Calculated properties

[r2SCAN+rVV10] a-SiO2 with a surface OH coverage of 4.1 per nm², reaction O-[C3H9Si]* + Cu(dmap)2 → O-Cu(dmap)* + [C3H9Si]dmap (Cu(dmap)2 = bis(1-dimethylamino-2-propoxo)copper) at a full inhibitor layer of (dimethylamino)trimethylsilane (bound by SiMe3(NMe2) + H* → SiC3H9* + C2H7N; 2.8 per nm²), 1.45 nm² cell (remark: not checked against measurements; one patch of a glass that a learned potential made; the slab has a lower form): adsorbed-product state energy with respect to the isolated reactants = 0.16 eV, ΔE_rxn (separated reactants → separated products) = 0.14 eV
[HSE06-D3(BJ)//r2SCAN+rVV10] amorphous HfO2 with 6.7 OH per nm², reaction GaCl3 → GaCl2* + Cl* at a full inhibitor layer of (dimethylamino)trimethylsilane (bound by SiMe3(NMe2) + H* → SiC3H9* + C2H7N; 2.5 per nm²), less one molecule per cell,, 1.19 nm² cell (remark: not checked against measurements; one patch of a glass that a learned potential made): adsorbed-product state energy with respect to the isolated reactants = -2.30 eV
[r2SCAN+rVV10] clean TiN (100) facet, reaction [C2H6N]* + Ru(acac)2(CO)2 → [C2H6N]Ru(acac)2(CO)* + CO (Ru(acac)2(CO)2 = bis(acetylacetonato)dicarbonylruthenium) at a full inhibitor layer of bis(dimethylamino)dimethylsilane (bound by SiMe2(NMe2)2 → SiC4H12N* + C2H6N*; 1.1 per nm²), 1.78 nm² cell (remark: not checked against measurements): ΔE_rxn (separated reactants → separated products) = 1.21 eV